Simulation summary

Within PET-OMat, harmonic, on a structure that the potential relaxed and DFT didn't, K4FeTe3 [P213] is found to have a wavenumber of the lowest-lying q = 0 optical phonon computed with an ML potential (negative for an unstable mode) of 17 1/cm, a MLIP highest zone-center phonon frequency without the non-analytical correction of 229 1/cm, a minimum phonon frequency over cell-doubling q-points with a machine-learned interatomic potential (negative values denote imaginary frequencies) of -4 1/cm and a maximum phonon frequency (machine-learning potential) of 233 1/cm.